{"compound": "Ra2IBrF2", "space_group": "P4mm", "method": "r2SCAN", "total magnetic moment per atom [Bohr magnetons per atom]": 0.00}